- cobalt selenide (CoSe) (space group P6<sub>3</sub>/mmc, hexagonal): revPBE DOS near E<sub>F</sub> (about ±0.2 eV) 0.993 states/eV per atom, mean carrier speed at the Fermi energy 3.108 10⁵ m/s, spin polarisation in the vicinity of the Fermi level 5.02 %